First-principles data

Within GGA-PBEsol, the (010) surface of PdHfSi (P2₁/m) (3.9 Å thick film) is found to have an E_vac − E_CBM of 4.39 eV.
The (100) surface of Al₂GaN₃ (C2/m) (6.2 Å thick film) was studied in r²SCAN, where its E_vac − E_CBM equals 2.72 eV.
The (100) surface of AlAg₂BO₄ (I4̄) (7.2 Å thick film) was studied in GGA-PBEsol, where its E_vac − E_CBM equals 4.50 eV.
The (010) surface of Ga₃InN₃As (Cm) (7.0 Å thick film) was studied in r2SCAN+D4, where its E_vac − E_CBM equals 4.34 eV.
Within HSE, the (11-20) surface of Cd3Zn2SSe4 (R3m) (8.3 Å film) is found to have an E_vac − E_CBM of 3.88 eV.
A 2D form of YHSe₂ (P2₁/m) (1-layer) was studied in HLE17, where its E_vac − E_CBM equals 5.15 eV.
The (100) surface of Hg₂Mg₃Se₅ (I4̄m2) (4.3 Å thick film) was studied in HISS, where its E_vac − E_CBM equals 3.66 eV.
The (001) surface of FeSbTe (P2₁/c) (11.7 Å thick film) was studied in r²SCAN, where its E_vac − E_CBM equals 4.72 eV.
Within optB88-vdW, a 2D form of Ta₂MnF₁₂ is found to have an E_vac − E_CBM of 4.52 eV.
Within GGA-PBEsol, the (112̄0) surface of LaNa₃Cl₆ (R3̄) (10.5 Å thick film) is found to have an E_vac − E_CBM of 3.06 eV.
A 2D form of Hg₄TeSO₈ (P2) (1-layer) was studied in r2SCAN+D3(BJ), where its E_vac − E_CBM equals 4.54 eV.
A (11-20) film of LiCrSe2 (about 7 Å thick ({110} on the underlying cubic axes)) was studied in r²SCAN, where its E_vac − E_CBM equals 4.65 eV.
A 2D form of SbS₂ (C2/m) (4 ML) was studied in HSEsol, where its E_vac − E_CBM equals 3.52 eV.
Within BLYP, neutral V_Se (next to 1 Ga and 2 In) in a sheet of Ga₃InSe₃S (32-atom simulation cell) (remark: doubtful) is found to have an E_vac − E_CBM of 3.94 eV.
Within r²SCAN, the (112̄0) surface of ZnCaSbH (R3̄m) (4.3 Å thick film) is found to have an E_vac − E_CBM of 2.94 eV.
Within HSE, the (010) surface of AlGa₂AsSe₃ (Cm) (3.9 Å thick film) is found to have an E_vac − E_CBM of 3.13 eV.